NiCo3Al2 [P4/mmm]; GGA-PBEsol; density of states within about 0.4 eV of the Fermi level: 0.961 states/eV per atom; spin polarisation near the Fermi level: -46.86 %; largest spin moment on one atom: 0.929 μB
Ta4Al3Si3 [P2/c], superlattice period 2 + 2; r²SCAN; density of states within about 0.4 eV of the Fermi level: 0.383 states/eV per atom
BaSr3In4As2P2 [Cm], superlattice period 2 + 2; r²SCAN (remark: doubtful); density of states within about 0.4 eV of the Fermi level: 0.255 states/eV per atom
Mo3Mg [Pm-3n]; LDA; density of states within about 0.4 eV of the Fermi level: 0.838 states/eV per atom
Nb2Ru4TiAl [P4/mmm], 1 + 1 superlattice; TASK (remark: doubtful: the average over energy may be far from the value at the Fermi level itself, and can even change the other way); density of states within about 0.4 eV of the Fermi level: 0.631 states/eV per atom
In2Ag3Au3Sb2 [Pmm2], 1 + 1 superlattice; TM; density of states within about 0.4 eV of the Fermi level: 0.370 states/eV per atom
HgCu2SbSe4 [I-42m]; GGA-PBEsol (remark: doubtful: the average over energy may be far from the value at the Fermi level itself, and can even change the other way); density of states within about 0.4 eV of the Fermi level: 0.332 states/eV per atom
TiNb [Pmmn]; TASK; density of states within about 0.4 eV of the Fermi level: 1.464 states/eV per atom